Computed values

Task: estimate the TASK result for near-interface oxygen vacancy in a-HfO2/a-InGaZn4O7 (at a depth of 6.7 Å in amorphous InGaZn4O7 from interface 1) (remark: one site in one model; shallow levels aren't counted; a lower structure may be missing).
Answer: stable charge with the Fermi level at the VBM of amorphous InGaZn4O7 2 e and stable charge with the Fermi level at the CBM of amorphous InGaZn4O7 0.00 e

Q: What does r²SCAN give for O-deficient site (V_O) with added N close to the a-Al2O3/a-InGaZn4O7 interface (at a depth of 6.4 Å in amorphous InGaZn4O7 from interface 1) (remark: one site in one model; shallow levels aren't counted; includes a wider rearrangement of the stack)?
A: The stable charge with the Fermi level at the VBM of amorphous InGaZn4O7 is 3 e and the stable charge with the Fermi level at the CBM of amorphous InGaZn4O7 is -1 e.